Computed values

tantalum solute at the Σ11[1-10](113) symmetrical tilt grain boundary in face-centered cubic copper, one solute per 0.85 nm² of GB, occupying the Cu site that is most compressed by r²SCAN (remark: this method missed its lab check) → segregation energy from substitutional solution in bulk copper (negative when the solute is bound) -0.05 eV